Simulation summary

compound & space group & case & functional & remark & result \\
\hline
RaCoO$_{6}$At & P312 & - & LDA & - & mean electron effective mass 1.02 m_e \\
SnS (tin monosulfide) & Amm2 & P$_{S}$ center (4-fold site), site fraction 1/12 & LDA & - & density of states within about 0.4 eV of the Fermi level 0.258 states/eV per atom \\
Sr$_{3}$SiO$_{5}$ (tristrontium silicate) & P4/ncc & Ir$_{Sr}$ center (6-fold site), site fraction 1/12 & BLYP & doubtful: it includes the strain energy of another functional's geometry & substitution energy 7.99 eV \\
Mg$_{3}$Y$_{3}$PdGa$_{2}$ & P31m & Y$_{i}^{0}$ center, supercell size: 27 atoms & r²SCAN & doubtful: a label or description may not fit the structure that was computed & density of states within about 0.4 eV of the Fermi level 0.501 states/eV per atom \\